DFT results

compound	space group	system	functional	remark	²⁹Si isotropic hf coupling (Axx + Ayy + Azz)/3 [MHz]	anisotropic ²⁹Si hyperfine constant b (A∥ = a + 2b) [MHz]
diamond cubic Si	Fd-3m	Cd on Si's site, charge +1, spin 3/2, about Td symmetry, nucleus: Si with 3 Si at 2.33 Å and 1 Cd at 2.58 Å, 2.58 Å from the atom with the most spin, mean of 4 alike	r²SCAN on HSE06 geometries	the isotropic part lacks core polarization	-21.5	-10.6
4H-SiC	-	iron incorporated on the silicon sublattice, 4H polytype, charge 0, spin 2, on the hexagonal site of Si, about Cs symmetry, nucleus: Si with 4 C at 1.87 to 1.89 Å, 3.1 Å from the atom with the most spin, mean of 4 alike	r²SCAN on HSE06 geometries	the isotropic part lacks core polarization	-8.74	-0.84
β-Si3N4	P63/m	vacancy of N, charge 0, spin 1/2, on the N site with 3 Si at a mean 1.73 Å, about Cs symmetry, nucleus: Si with 3 N at 1.75 to 1.77 Å, 2.99 Å from the atom with the most spin	HSE06	the isotropic part lacks core polarization	-75.8	-9.70
alpha-quartz SiO2	-	gold incorporated on the silicon sublattice, charge 0, spin 1/2, about C1 symmetry, nucleus: Si with 4 O at 1.60 to 1.65 Å, 1.65 Å from the atom with the most spin	HSE06	the isotropic part lacks core polarization	15.3	-0.45